Simulation summary

BeZnSeTe [No. 25], -2% (010) biaxial strain; PBEsol (remark: without LO-TO splitting); top optical phonon: 498 cm-1
BaLaFeRuO₆ [No. 112]; HSE06 (remark: doubtful); computed band gap: 0.00 eV
Hf₂Ta₂S₅Se₃ [No. 156], pressure: 3 GPa; r2SCAN-L; density of states within about 0.4 eV of the Fermi level: 0.336 states/eV per atom
Sc₅Ge₃ [No. 193], +1.6% strain applied along the [11̄00] axis; r2SCAN; mean transverse strain: -0.311 %
D019 MoCo₃; r2SCAN; net moment: 0.48 μB/atom
CuVF₆ [No. 148]; WC; volume: 12.2 Å³/atom
UO2Br [Cmcm], +2.4% uniaxial strain along [100]; LDA+U+SOC; largest spin moment on one atom: 0.302 μB; largest orbital moment on one atom, in size: 0.679 μB
Ca₂CrN₃ [No. 2]; HSE06; energy of formation: -0.85 eV/atom
AlIn3S4 [Cc]; PBEsol; density: 4.627 g/cm³; mean distance to the nearest neighbour: 2.436 Å; lattice constant a: 7.741 Å; lattice constant b: 20.87 Å; lattice constant c: 5.888 Å; β of the conventional cell: 131.1 °
RuGe₂ [No. 12]; PET-OMat-S (machine-learned potential); lowest optical phonon at the zone centre (negative if imaginary): 115.4 cm⁻¹
Pd₆Ni₂AgSn₃ [No. 12]; SG4; volume: 15.2 Å³/atom
Ba₃RhC₃N₃ [No. 176], pressure: 8 GPa; r2SCAN; volume: 19.2 Å³/atom